First-principles data

## Sc2HfO4S in P63/mmc
PBE results
volume: 13 Å³/atom

## EuIr5P3 in Cmcm
PBE results
theoretical band gap: 0.0 eV

## AlN2Cl3 in P63mc
r2SCAN, of the electrons alone results
refractive index: 1.519
birefringence: 0.027

## BeF2 in I4/mcm
r2SCAN+rVV10 results
density: 2.39 g/cm³
energy above competing phases: 190 meV/atom
cohesive energy: 5.22 eV/atom
expt.: BeF2 (amorphous): density = 1.986 g/cm³ (298 K); BeF2 (phase not stated): cohesive energy = 1502 kJ/mol (atomization energy of the solid, per formula unit)

## YLa3N4 in P4/mmm
r2SCAN results
formation energy: -1.6 eV/atom

## LiGdO2 in Pnma
r2SCAN results
largest atomic moment: 6.87 μB
magnetisation: 0.00 T
lead of parallel spins over the best other order: -4 meV per magnetic atom

## TaRuAg2O6 in P21/c
r2SCAN results
magnetic moment: 0.0 μB/atom

## Mn2NiF6 in P42/mnm
r2SCAN+U results
formation energy: -2.7 eV/atom

## Pt4Lu3Si4 in Immm
r2SCAN results
density: 12.06 g/cm³
energy above competing phases: 31 meV/atom
cohesive energy: 6.10 eV/atom
states at Fermi level: 0.49 per eV per atom

## RbRe3Br10 in C2/m
r2SCAN+rVV10 results
density: 5.89 g/cm³
energy above competing phases: 18 meV/atom
cohesive energy: 3.50 eV/atom

## InSiSe3 in R-3
DD-RSH-CAM with spin-orbit coupling results
theoretical excess of the least direct gap over the band gap by DD-RSH-CAM: 0.34 eV

## Mo8SrKO12 in P4/m
r2SCAN results
density: 6.86 g/cm³
cohesive energy: 5.72 eV/atom
states at Fermi level: 0.316 per eV per atom

## K2NiF4-type SnBa2O4
r2SCAN results
formation energy: -2.6 eV/atom

## Sc2TiCrC4 in Immm
PBE results
magnetic moment: 0.0 μB/atom

## Na2CaCdSb2 in Pmc21
r2SCAN results
density: 4.38 g/cm³
energy above competing phases: -46 meV/atom
cohesive energy: 2.49 eV/atom

## Nb2Tl2F11 in I4/mmm
r2SCAN results
density: 4.76 g/cm³
energy above competing phases: 57 meV/atom
cohesive energy: 4.73 eV/atom
states at Fermi level: 0.58 per eV per atom